Calculated properties

Crystal & Space group & Method & Volume [Å³ per atom] \\
\hline
Cd₄MgZnSe₅Te & Cm & HSE & 29 \\
intermetallic CaSn₂ & P-3m1 & PET-MAD-S 1.6 (machine-learned potential) & 30 \\